DFT results

Within PBEsol, Co3Ni3GeSi5 [Pmm2] (-1% (001) biaxial strain) is found to have a distance from Ge to its farthest first-shell neighbor of 2.835 angstrom and a strain along the (001) plane normal of 0.641 %.
TaGeW2Si2 [Amm2] (at 15 GPa) was studied in r²SCAN, where its distance from Ge to its farthest first-shell neighbor equals 3.294 angstrom and its volume strain ε_V equals -6.209 %.